{"compound": "IrCoNiSi6", "space_group": "I4mm", "method": "SevenNet-l3i5 (machine-learned potential)", "c44 [GPa]": 47.98, "ν_VRH": 0.406, "polycrystalline longitudinal sound velocity [km s⁻¹]": 5.764, "speed of sound (shear waves, polycrystal) [km s⁻¹]": 2.294, "elastic Debye temperature θD [K]": 322.3}
{"compound": "In2Ga3N5", "space_group": "R3m, #160", "method": "SevenNet-l3i5+D3(BJ) (machine-learned potential)", "c44 [GPa]": 52.79, "ν_VRH": 0.312, "empirically predicted hardness HV [GPa]": 9.977, "polycrystalline longitudinal sound velocity [km s⁻¹]": 6.140, "speed of sound (shear waves, polycrystal) [km s⁻¹]": 3.211, "elastic Debye temperature θD [K]": 452.7}
{"compound": "Ti", "space_group": "Fm-3m", "method": "PBE", "c44 [GPa]": 58.40, "ν_VRH": 0.348, "polycrystalline longitudinal sound velocity [km s⁻¹]": 5.879, "speed of sound (shear waves, polycrystal) [km s⁻¹]": 2.837, "elastic Debye temperature θD [K]": 366.8, "measured": "Ti (P63/mmc): longitudinal speed of sound = 6 km/s (293 K); Ti (hcp, P63/mmc): Poisson's ratio = 0.33, Debye temperature = 430 K; Ti (phase not stated): transverse speed of sound = 3125 m/s (polycrystal, 293 K, isotropic, unbounded solid)"}
{"compound": "LiBiBr4", "space_group": "R-3m, #166", "method": "PET-MAD-S 1.6+D3(BJ) (machine-learned potential)", "c44 [GPa]": 14.65}